amorphous In-Ga-Zn oxide (In:Ga:Zn = 3:2:1), O atom (bonded to 2 In and 1 Ga at 1.83 to 2.20 Å), defect-free, quenched sample 8; HSE06 on r2SCAN geometries (remark: such values missed their lab check; a learned potential made the glass); ¹⁷O quadrupole coupling constant (C_Q): 4.88 MHz
Cu2O (Pn-3m), Zn on Cu's site next to a vacancy of O, in its lowest form at each charge; HSE06 hybrid DFT (remark: not checked against measurements); lowest diagonal component of the elastic dipole tensor in its principal axes, for charge state -1 and a Fermi level at the valence band edge (positive if it swells the crystal): -9.2 eV; intermediate principal component of the defect elastic dipole in charge state -1, Fermi energy at the valence-band maximum, positive for a defect that expands the host: -8.6 eV; maximum principal elastic dipole, charge -1, E<sub>F</sub> − E<sub>VBM</sub> = 0 (positive for expansion): -6.6 eV
SiC (#186), interstitial sodium at the basal 90° Shockley partial with an carbon core, 4H polytype, Burgers vector 1/3⟨1-100⟩, line along ⟨11-20⟩, glide plane (0001), core structure: glide set, with the single-period reconstruction, one defect per 12.3 Å of line; HSE06 on r2SCAN geometries (remark: the same calculation in r2SCAN missed its lab check in Si; the clean core has a lower form, which was corrected for); defect–dislocation interaction energy at defect charge q = +1, with attraction counted as positive: 2.11 eV
splitting of surface-bound HI into hydrogen and iodine adatoms on the (111) face of rhodium already carrying 9.9 CO per square nanometer, surface cell area 1.01 nm²; optB88-vdW//rev-vdW-DF2 (remark: the same calculation in rev-vdW-DF2 missed its lab check on clean surfaces' barriers; the layer rearranges into a higher form than its reference, and a lower one may exist); intrinsic activation energy of the surface step, from the adsorbed reactant: 0.44 eV